DFT results

(0001)-oriented α-Al2O3 with a hydroxylated surface (15.3 bridging OH sites/nm²), band of the O-H stretch of weakly hydrogen-bonded OH bonded to two Al (2 modes per cell) at the reacting site after the step O-H* + O-MoF5* → (O)2MoF4* + HF (earlier: MoF6 binds at O-H and loses F as HF), cell covering 1.4 square nanometres by DFT-PBEsol (remark: not checked against measurements; the product may have lower forms) → infrared intensity I⊥ (per cell, field perpendicular to the surface plane) 36 km/mol
S substituting for Si at the coincidence interface of B20 CoSi(001) with two sheets of graphene, solute density one per 0.77 nm², 4:15 coincidence cell, 15° rotation, graphene strained by 0.8% and -3% by rev-vdW-DF2 (remark: not checked against measurements; an idealized interface, with no sites tried inside the graphene; the interface was relaxed in a higher electronic state) → E_seg at the most stable segregation site, relative to a substitutional site in bulk CoSi (negative if bound) -2.12 eV
3-layer stack of MoSi2N4 in AbBcBbA BcCaCcB AbBcBbA stacking, stacking order: bottom → top, anions: uppercase by DFT (LDA) (remark: not checked against measurements; the LDA lacks long-range dispersion) → interlayer binding energy per interface 9.09 meV/Å^2
gaseous GeCl3(NEt2), name: trichloro(diethylamino)germane by ωB97X-D3(BJ) → center-to-ligand d_min(Ge–Cl) 2.120 Å, longest centre–ligand distance r_max(Ge–Cl) 2.139 Å, r(Ge-N) 1.794 Å, minimum Cl-Ge-Cl angle 106 deg, largest Cl–Ge–Cl bond angle 109 deg, smallest Cl–Ge–N bond angle 110 deg
3-layer stack of InSe in AbbA CaaC AbbA stacking, stacking order: bottom → top, anions: uppercase by optB86b-vdW (remark: not checked against measurements) → lattice parameter fixed to that of the isolated monolayer 4.022 Å, interlayer binding energy per interface 18.83 meV/Å^2, electrostatic potential difference (vacuum above minus vacuum below) 0.0 mV, out-of-plane polarization P_2D (positive upward) 0.000 pC/m
sinoite (disilicon dinitride oxide), P_Si–H_i center, charge -1, spin 1/2, about C1 symmetry, nucleus: Si with 1 O at 1.64 Å and 3 N at 1.70 to 1.72 Å, 2.73 Å from the atom with the most spin by DD-PBE0 on HSE06 geometries (remark: this charge is never the stable one; the isotropic part lacks core polarization) → ²⁹Si Fermi contact term -20.1 MHz, ²⁹Si anisotropic hyperfine parameter b (with A∥ = a + 2b) -1.72 MHz
amorphous InGaZnO4, Ga atom (bonded to 4 O; 3.49 Å from the defect) at an O vacancy holding one H (charge +1; as H on metal; the missing O was bonded to 1 In, 1 Ga and 1 Zn; nearest metals Ga at 1.8 Å, Zn at 2.1 Å, In at 2.4 Å, Zn at 3.0 Å and Ga at 3.5 Å) by LAK on r2SCAN geometries (remark: such values missed their lab check; a learned potential made the glass; includes a lasting rearrangement of the glass) → nuclear quadrupole coupling constant C_Q of ⁷¹Ga -14.7 MHz
the aqueous conversion of [Fe(C4H5O4)(OH)(H2O)4]⁺ (octahedral, sextet, ligand bound by 1 carboxyl O, protonated at carboxyl O) to [Fe(C4H4O4)(H2O)4]⁺ (octahedral, sextet, ligand bound by 2 carboxyl O), balanced by liquid water; ligand, in any protonation state: succinate by r2SCAN-D4/SMD//B3LYP-D4 with no outer waters (remark: not checked against measurements) → standard Gibbs energy difference (products − reactants) at 25 °C 11.1 kJ mol⁻¹
AlCl3 on the hydroxylated (111) surface of cubic bixbyite In2O3, 3.4 bridging OH nm⁻², molecular adsorption, coverage 0.56 nm⁻² by r2SCAN+rVV10 (remark: not checked against measurements; counts from the monomer, though the vapour can be largely dimers; at best metastable, as a reacted form is lower in r2SCAN+rVV10) → adsorbate binding energy Eb (more negative = stronger binding) -3.27 eV
F/RuAl(100) (CsCl type, Al termination, 1 adatom/cell), 142 Å² surface supercell by PBEsol + Boltzmann transport (remark: the same calculation in r2SCAN missed its lab check on pure metals; a wider cell would probably scatter more) → fraction of drift momentum lost in surface scattering, 1 - p (0 if specular) 0.022, dρ/d(1/t) per surface in the thick-film limit 0.19 μΩ cm nm, diffuse-scattering cross-section of a single defect 1.3 Å², surface-defect resistivity increase times thickness, referred to the clean surface, per 1 nm⁻² of defects 0.11 μΩ cm nm
bare Mo(110), reaction GaCl3 → GaCl2* + Cl* at a full inhibitor layer of (dimethylamino)trimethylsilane (bound by SiMe3(NMe2) → SiC5H14N* + ½ H2; 2.0 per nm²), 1.54 nm² cell by optB88-vdW//r2SCAN+rVV10 (remark: not checked against measurements; a lower path may exist; the inhibitors move aside, over an unknown barrier; the top may be a constrained point on the way into the layer) → ETS − E(separated reactants) -0.25 eV
zinc-blende GaP (F-43m), interstitial Si, in the lowest form on its migration path by hybrid DFT (HSE06) (remark: a rival form or path lies close; not checked against measurements) → V_rel (q = 0) 24.0 Å^3
MgAl2O4 spinel (Fd-3m), interstitial F, in the growth that favours it most, with chemical potentials relative to the elements of -3.19 eV for F by r2SCAN with HSE06 band edges (remark: a lower state may be missing; not checked against measurements) → ΔEf(q = +1) with the Fermi energy at the VBM 1.63 eV, ΔEf(q = 0) with the Fermi energy at the VBM 4.57 eV, ΔEf(q = -1) with the Fermi energy at the VBM 7.05 eV, energy of defect formation with the Fermi level at the gap centre 3.46 eV
aqueous conversion of [Ce(C2H5NO2)(OH)(H2O)5]³⁺ (distorted dodecahedral, singlet, ligand bound by 2 carboxyl O, protonated at amine N) to [Ce(C2H5NO2)(OH)(H2O)6]³⁺ (tricapped trigonal prismatic, singlet, ligand bound by 2 carboxyl O, protonated at amine N), balanced by liquid water; ligand, in any protonation state: glycinate by r2SCAN-D4/SMD//B3LYP-D4 with no outer waters (remark: not checked against measurements) → standard Gibbs energy difference (products − reactants) at 25 °C 0.7 kJ mol⁻¹
Xe–Re pair (neutral atoms, isolated), state: lowest found, energy reference: free atoms by scalar-relativistic ωB97M-V (remark: not checked against measurements) → interatomic potential at 0.9 Å 510.0 eV, interatomic potential at 1 Å 327.6 eV, interatomic potential at 1.1 Å 214.2 eV
bare CoSi2(111) slab whose topmost trilayer is Si–Co–Si, surface Co atom (bonded to 6 Si, and to Cl and Ta of the adsorbate; 0.5 Å below the adsorbate-free surface's top heavy atom) beside reacted TaCl5 (split into Cl3Ta (on Co and Si), Cl (on Si) and Cl (on Co and Si)), surface coverage 0.91 nm⁻² by PBEsol ΔSCF on r2SCAN+rVV10 geometries (remark: its lab check passed, but had no case like this; other products may be lower) → binding energy offset of the cobalt 2p3/2 photoemission peak from the substrate's own peak -0.26 eV
the reaction SiClN(CH3)2* → N(CH3)2* + SiCl* on Si-terminated hexagonal MoSi2(10-11) by optB88-vdW//rev-vdW-DF2 (remark: not checked against measurements) → reaction energy relative to isolated adsorbed species, without coadsorbate interactions 0.02 eV
gas-phase ion-pair formation e⁻ + NbCl4(SMe) → NbCl4⁺ + SMe⁻ + e⁻ by PBE0-D3(BJ)//ωB97X-D3(BJ) (remark: not checked against measurements) → thermochemical onset at 0 K 8.14 eV
clean Ge(111)-2×2 with adatoms, reaction Si2H6(g) → Si2H5* + H* (dissociative adsorption; Si2H5 goes to the Ge rest atom and H to the Ge adatom) at an adatom and the nearest rest atom (bare Ge and bare Ge), 1.66 nm² cell by r2SCAN+rVV10 → difference in zero-point energy between the transition state and the adsorbed state -0.05 eV, zero-point energy correction to the transition-state energy relative to the separated reactants -0.04 eV, change in the pre-reaction adsorption energy on including ZPE 0.01 eV, change in the product's energy relative to the separated reactants on including ZPE 0.01 eV
adlayer of atomic Ni on Ni-terminated δ-Ni2Si(100) (axes b < a < c), 1.05 nm² of surface per periodic cell by rev-vdW-DF2 → work function at an adsorbate density of 1.0 nm⁻² 4.91 eV, average Bader charge per adsorbate at a coverage of 1.0 nm⁻² -0.10 e, work function at an adsorbate density of 22.9 nm⁻² 4.95 eV, average Bader charge per adsorbate at a coverage of 22.9 nm⁻² -0.07 e
F/NH-terminated a-Si3N4 (4.3 F/nm², 4.3 NH/nm²), etch step (*N)2SiF2 + HF(g) → (*N)SiF3 + *NH (HF breaking the Si-N back bond; once the site has reacted with 1 HF), Si center, neighbors before reaction F (1.58 Å), F (1.58 Å), N (1.72 Å) and N (1.74 Å), scission of the 1.72 Å bond, 1.16 nm² cell by transition-state theory on r2SCAN+rVV10 (remark: this method missed its lab check on barriers; its edge-sharing tetrahedra may be unusually reactive; one patch of a glass that a learned potential made; one site of one small amorphous model; the surface is metastable, as it has a lower form) → log10 of the forward rate per vacant site (s⁻¹) from the gas at a reactant partial pressure of 1 Torr and 25 °C -7.4, log10 of the forward rate per vacant site (s⁻¹) from the gas at a reactant partial pressure of 1 Torr and 250 °C -3.2, log10 of the forward rate per vacant site (s⁻¹) from the gas at a reactant partial pressure of 1 Torr and 600 °C -0.8, decadic logarithm of the barrier-crossing rate constant in s⁻¹ from the adsorbed state at 25 °C -4.6, decadic logarithm of the barrier-crossing rate constant in s⁻¹ from the adsorbed state at 250 °C 2.5, decadic logarithm of the barrier-crossing rate constant in s⁻¹ from the adsorbed state at 600 °C 6.3
aqueous cleavage of the Ti-N bond of Ti(OOH)(OH)2-NHTi(OH)3 (a cluster model of titanium nitride in peroxide) by acid hydrolysis with H3O⁺, hydrolytic pathway, 1 M etchant, 3 added explicit waters by r2SCAN-D4/SMD//B3LYP-D4 (remark: this method missed its lab check; includes the metal's uptake of water; the metal may hold too few waters; forms with a further bridge, which can be much lower, were left out) → Gibbs free energy of the reactant complex relative to the separated reactants at 25 °C -10.8 kJ mol⁻¹, Gibbs energy of the activated complex for titanium–nitrogen bond rupture minus that of the isolated reactants at 25 °C 21.6 kJ mol⁻¹, Gibbs free energy of the product complex relative to the separated reactants at 25 °C -72.1 kJ mol⁻¹
bond-breaking step that turns adsorbed CNC(CH3)NC into adsorbed CNC(CH2)NC plus hydrogen adatom on Co/Si-terminated CoSi(100) by harmonic transition-state theory on optB88-vdW//rev-vdW-DF2 (remark: the same calculation in rev-vdW-DF2 missed its lab check on barriers) → log10 kf(200 °C) in s⁻¹ 1.7, log10 kf(300 °C) in s⁻¹ 3.5, log10 kf(400 °C) in s⁻¹ 4.8, base-10 logarithm of the per-site reverse rate constant in s⁻¹ at 300 °C and unit coverages 5.0
near-interface oxygen vacancy in a-HfO2/a-Al2O3, 3-coordinated site (all Hf) in amorphous HfO2, 4.1 Å away from interface 2 by TASK (remark: one site in one model; shallow levels aren't counted; a lower structure may be missing) → stable charge state at the VBM of amorphous HfO2 2 e, q(EF = E_CBM), a-HfO2 0.00 e